Computed values

clean Ta(110), Cl atom (in Cl3Ta; bonded to Ta, and to 3 Ta of the surface; one of 2 alike) of reacted TaCl5 (split into Cl3Ta (on Ta) and 2 × Cl (on Ta)), coverage 0.81 per nm² by PBEsol ΔSCF on r²SCAN+rVV10 geometries (remark: its lab check passed, but had no case like this; other products may be lower) → binding energy of the Cl 2p3/2 photoemission line (zero at the Fermi level, calibrated using one measured line) 200.23 eV
zinc blende AsGa in F-43m, sulfur–vacancy defect pair (SAs–VGa), charge -2, atom: S with 3 Ga at 2.37 Å, part of the defect by HSE06 ΔSCF on r²SCAN geometries (remark: such values missed their lab check, which had only other elements; one k-point can split like atoms by about 0.3 eV) → ΔE$_B$(S 2p) relative to S_As (q = +1) -1.25 eV
reaction H2* → 2 H* on Ru(10-15) precovered with 1.8 chd per nm², 1.69 nm² cell, chd: 1,3-cyclohexadiene by RPBE//rev-vdW-DF2 (remark: an adsorbed state may be short-lived; it may split as it lands) → forward activation barrier from the adsorbed reactant 0.01 eV
amorphous In-Zn mixed oxide with a molar In-to-Zn ratio of 1:5, Zn atom (bonded to 4 O; 3.56 Å from the defect) at an O vacancy (charge +2; the missing O was bonded to 1 In and 3 Zn; nearest metals Zn at 2.0 Å, Zn at 2.2 Å, Zn at 2.5 Å, In at 2.6 Å and In at 3.3 Å) by r2SCAN meta-GGA (remark: such values missed their lab check; a learned potential made the glass) → ⁶⁷Zn NMR quadrupolar coupling parameter C_Q 27.6 MHz, η$_Q$ 0.56
hexagonal GaN, magnesium–vacancy defect pair (MgGa–VGa), net spin 3 μB at charge -1 and 2 μB at charge -2 by HISS (remark: the spin is unsure; the pair isn't bound at some charges; such values missed their lab check) → relaxation energy in charge state -1, from the equilibrium geometry of charge state -2 0.68 eV, dimensionless Huang–Rhys coupling constant S for the defect relaxing in charge state -1 from its charge -2 geometry 16, ħω_eff, charge state q = -1, along the -1/-2 configuration coordinate 37 meV, relaxation energy in charge state -2, from the equilibrium geometry of charge state -1 0.72 eV, dimensionless Huang–Rhys coupling constant S for the defect relaxing in charge state -2 from its charge -1 geometry 16, ħω_eff, charge state q = -2, along the -1/-2 configuration coordinate 39 meV
polar orthorhombic (Pca21) Hf$_{0.5}$Zr$_{0.5}$O$_2$ with La on 6.25% of the cation sites and Ta on 6.25% of the cation sites, (001) film at -2% biaxial strain, one quasi-random Hf14Zr14La2Ta2O64 cell, uniform polarization reversal with oxygen crossing the cation planes, through Pbcm by r²SCAN+rVV10 (remark: not checked against measurements) → switching barrier E$_b$ 119.8 meV per formula unit, end-point energy difference of the switching path (final minus initial) at fixed dopant arrangement -0.1 meV per formula unit, spontaneous polarization P$_s$ (half the switched charge along c) 67.2 μC/cm2
V_O defect in the interface region of HfO$_2$ on Ge(001), 0.4 Å into the amorphous HfO2 from interface 1, the upper (001) face of Ge against HfO2, at a site bonded to 2 Ge + 1 Hf, Fermi level at the VBM of Ge, against O2 molecules by HISS (remark: one site in one model; a nearby site is lower; a lower state of another sort isn't counted; includes a wider rearrangement of the stack; a lower structure may be missing; a broken-symmetry spin state; not checked against measurements) → formation energy (q = +2) 3.33 eV
HfF4(100), ligand transfer F* + Al(CH3)3 → CH3* + AlF(CH3)2, which hands CH3 to a top Hf atom (originally bonded to 6 F; already with 1 CH3 in place of as many F), 1.52 nm² cell by rev-vdW-DF2//r²SCAN+rVV10 (remark: r2SCAN+rVV10 missed its lab check on barriers; a higher saddle may lie on the way; a lower path may exist; a more strongly bound state lies off this path; the product has a lower form; the saddle may be that of another motion) → overall barrier height with desorption, max(E$_j$ − E$_i$) for state j after state i 1.86 eV
diamond cubic Si, zinc–nickel defect pair (Zn$_{\mathrm{Si}}$–Ni$_{\mathrm{i}}$), charge 0, spin 1, about C3v symmetry, nucleus: Si with 3 Si at 2.34 to 2.36 Å, 1 Ni at 2.49 Å and 1 Zn at 2.51 Å, 2.49 Å from the atom with the most spin, mean of 3 alike by DD-PBE0 on HSE06 geometries (remark: the ground state is unsure) → Voronoi spin population of the atom 0.154 electrons
orthorhombic Si$_2$Ti in Cmcm, C bound to the Si vacancy, the lowest of the inequivalent Si sites, C next to 2 Si and 2 Ti by r2SCAN meta-GGA → d$_{min}$(C-Si) 1.98 Å, d$_{min}$(C-Ti) 2.48 Å, C–vacancy distance (vacancy on the nearest ideal Si site) 0.45 Å
amorphous In-Ga-Zn oxide (In:Ga:Zn = 5:1:6), O atom (bonded to 2 In and 2 Zn; 3.67 Å from the defect) at interstitial H (charge -1; as H on metal; nearest metals Zn at 1.7 Å, Zn at 1.9 Å, In at 2.3 Å, Zn at 2.5 Å and Zn at 3.1 Å) by HSE06 on r²SCAN geometries (remark: such values missed their lab check; a learned potential made the glass; usually not the lowest form at this charge; includes a lasting rearrangement of the glass) → NQCC C_Q for ¹⁷O 3.54 MHz
cubic Pt in Fm-3m, step running along the [011] direction on the (100) facet, unreconstructed, one layer high, from the vicinal (5 -1 1) surface with terraces 6.9 Å wide by RPBE on rescaled PBEsol geometries (remark: the same calculation in r2SCAN+rVV10 missed its lab check; not converged with the slab's thickness or the k-mesh) → energy to form one repeat length of step edge -2 meV, step formation energy β per unit length -0.7 meV/Å